Calculated properties

With r²SCAN+SOC, we obtain for the (10-10) surface of intermetallic MgLaCu2Ga2 [P-3m1] (11.0 Å film) a calculated E_gap of 0.00 eV.